Simulation summary

Formula; Space group; Case; Theory; Remark; E_surf [J/m^2]
MgZn2WN4; I-42m; (100) surface, 4.7 Å film; HSE06 hybrid DFT; -; 2.15
ordered Sr₀.₅Ca₀.₅AgAs (112̄0); P3̄m1, No. 164; 4.5 Å thick; HSE06 hybrid DFT; doubtful: it includes the strain energy of another functional's geometry; 0.74
Lu2S2Te; Immm; (010) surface, 13.1 Å film; SG4; doubtful: it includes the strain energy of another functional's geometry; 0.44
Y₂IrNiAl (100); Imm2, No. 44; 4.1 Å thick; HSE06 hybrid DFT; doubtful: it includes the strain energy of another functional's geometry; 1.35
MgAg5Ga6; C2/m; (010) surface, 4.4 Å film; PET-OMAD-S (machine-learned potential); -; 0.95
Zr₂Zn₃ (110); Fdd2, No. 43; 7.7 Å thick; PET-OMAD-S (machine-learned potential); -; 1.79
Ca₂CuGe₂ (010); C2/m, No. 12; 6.5 Å thick; DFT (PBEsol); -; 1.18
zirconium(IV) telluride (ZrTe₂); C2/m, No. 12; (010) face, 11.6 Å thick; HISS; doubtful: it includes the strain energy of another functional's geometry; 0.81
Mg₂MnSe₃ (100); Imm2, No. 44; 8.4 Å thick; PET-OMat-S+D3(BJ) (machine-learned potential); not the ground state; 0.64
VSn₂ (0001); P6₄22, No. 181; 4.9 Å thick; HSEsol; doubtful: it includes the strain energy of another functional's geometry; 0.65
Y₃AuZn₂ (112̄0); P3̄m1, No. 164; 7.5 Å thick; PET-OMat-S (machine-learned potential); -; 0.91
Ir₂O₂F₃ (001); C2/c, No. 15; 10.8 Å thick; r2SCAN+D3(BJ); -; 1.80